CH<sub>2</sub>C(CH)NH on θ-CuAl<sub>2</sub>(101), Al/Cu termination / rev-vdW-DF2 (remark: a pose that displaces a surface atom is lower) / net charge of the adsorbed species by Bader analysis: -1.84 e / adsorption-induced work function change at a coverage of one adsorbate per 1.41 nm²: -0.21 eV / ω<sub>max</sub> of the adsorbate (harmonic): 3395 cm-1
ScCp3 adsorbed on Al/Sc-terminated Al3Sc(111) precovered with 6.9 H per nm², 2.03 nm² cell / rev-vdW-DF2 (remark: the surface itself rearranges; the search may have missed a lower arrangement of the layer) / net charge of the adsorbed species by Bader analysis: -0.15 e / work-function difference between the surface with and without the adsorbate: -0.97 eV / ω<sub>max</sub> of the adsorbate (harmonic): 3162 cm-1
Co(CO)<sub>3</sub>(NO) adsorbed on (100)-oriented, Co/Si-terminated CoSi after prior adsorption of 3.4 CO per nm², 1.17 nm² cell / rev-vdW-DF2 (remark: an adsorbed state may be short-lived; it may split as it lands) / net charge of the adsorbed species by Bader analysis: -1.19 e / work-function difference between the surface with and without the adsorbate: 0.15 eV / ω<sub>max</sub> of the adsorbate (harmonic): 2059 cm-1
N2H4 adsorbed on fluorinated monoclinic ZrO2(-111), with 18.0 F per nm², coverage 0.75 per nm², intact / r2SCAN+rVV10 (remark: the surface is metastable, as it has a lower form; a bond of the surface opens) / net charge of the adsorbed species by Bader partitioning: 0.19 e / VL shift upon adsorption: -0.25 eV
NO adsorbed on PF<sub>3</sub>-precovered Ir(111) with 2.9 PF<sub>3</sub> per nm², 1.03 nm² cell / rev-vdW-DF2 / net charge of the adsorbed species by Bader analysis: -0.52 e / work-function difference between the surface with and without the adsorbate: 0.09 eV / ω<sub>max</sub> of the adsorbate (harmonic): 1449 cm-1
TiCpCl3 adsorbed on Al-terminated Al3Ti(110) precovered with 8.6 Cl per nm², 1.4 nm² cell / rev-vdW-DF2 (remark: the surface itself rearranges; an adsorbed state may be short-lived; may include a further rebuilding of the surface; the layer is metastable) / net charge of the adsorbed species by Bader analysis: -0.03 e / work-function difference between the surface with and without the adsorbate: -0.55 eV / ω<sub>max</sub> of the adsorbate (harmonic): 3164 cm-1
AlCl3 on Al/Ni-terminated NiAl(110) + 3.0 Me-amd/nm² precoverage, 1.64 nm² cell, Me-amd: N,N'-dimethylacetamidinate / rev-vdW-DF2 / net charge of the adsorbed species by Bader analysis: -0.38 e / work-function difference between the surface with and without the adsorbate: 0.70 eV / ω<sub>max</sub> of the adsorbate (harmonic): 417 cm-1
AsH3 adsorbed on Si(111), with one Cl on each top Si atom, coverage 0.87 per nm², intact / r2SCAN+rVV10 / net charge of the adsorbed species by Bader partitioning: 0.01 e / VL shift upon adsorption: -0.01 eV
NbF<sub>5</sub> adsorbate on Si-terminated NbSi<sub>2</sub>(10-12) bearing 16.9 Nb atoms nm⁻², 1.53 nm² cell / rev-vdW-DF2 (remark: the surface itself rearranges; an adsorbed state may be short-lived; it may split as it lands; the layer has a lower arrangement that the search missed; the layer is metastable) / net charge of the adsorbed species by Bader analysis: -2.06 e / work-function difference between the surface with and without the adsorbate: 0.39 eV / ω<sub>max</sub> of the adsorbate (harmonic): 417 cm-1
CH<sub>3</sub>CHCHC adsorbed on CoSi<sub>2</sub>(110) exposing both Co and Si atoms / rev-vdW-DF2 / net charge of the adsorbed species by Bader analysis: -1.54 e / adsorption-induced work function change at a coverage of one adsorbate per 1.21 nm²: -0.54 eV / ω<sub>max</sub> of the adsorbate (harmonic): 3020 cm-1
ring fragment cyclo[C(CH<sub>3</sub>)(SiI<sub>2</sub>)CHCHCHCH] on Si-terminated ZrSi<sub>2</sub>(021), axes c < a < b / rev-vdW-DF2 (remark: some starts fell apart, so it may be short-lived) / net charge of the adsorbed species by Bader analysis: -1.25 e / adsorption-induced work function change at a coverage of one adsorbate per 0.92 nm²: -0.61 eV / ω<sub>max</sub> of the adsorbate (harmonic): 3116 cm-1
HNMe2 adsorbed on GaN(10-10), with one NH2 on each top Ga and one H on each top N, coverage 1.01 per nm², intact / r2SCAN+rVV10 / net charge of the adsorbed species by Bader partitioning: -0.02 e / VL shift upon adsorption: -0.07 eV
AlH(CH<sub>3</sub>) adsorbate on Al-terminated Al<sub>3</sub>Ta(110) bearing 8.6 Cl atoms nm⁻², 1.4 nm² cell / rev-vdW-DF2 (remark: the surface itself rearranges; the layer rearranges into a lower form than its reference; an adsorbed state may be short-lived; the layer has a lower arrangement that the search missed; may include a further rebuilding of the surface) / net charge of the adsorbed species by Bader analysis: 0.09 e / work-function difference between the surface with and without the adsorbate: 0.18 eV / ω<sub>max</sub> of the adsorbate (harmonic): 3059 cm-1
Mo(PhMe)2 adsorbed on Mo(110) precovered with 9.1 H per nm², 1.75 nm² cell / rev-vdW-DF2 / net charge of the adsorbed species by Bader analysis: -0.52 e / work-function difference between the surface with and without the adsorbate: -1.02 eV / ω<sub>max</sub> of the adsorbate (harmonic): 3093 cm-1
atomic Cl adsorbed on Al-terminated γ-TiAl(110) precovered with 11.0 Cl per nm², 1.37 nm² cell / rev-vdW-DF2 (remark: the surface itself rearranges; the layer rearranges into a lower form than its reference; the layer has a lower arrangement that the search missed; may include a further rebuilding of the surface; the layer is metastable) / net charge of the adsorbed species by Bader analysis: -0.83 e / work-function difference between the surface with and without the adsorbate: -0.03 eV / ω<sub>max</sub> of the adsorbate (harmonic): 250 cm-1
Al(CH3CH(CH2)CH3) adsorbed on Al/Cu-terminated η2-CuAl(001) (axes b < c < a) / rev-vdW-DF2 / net charge of the adsorbed species by Bader analysis: 0.50 e / adsorption-induced work function change at a coverage of one adsorbate per 1.23 nm²: 0.09 eV / ω<sub>max</sub> of the adsorbate (harmonic): 3001 cm-1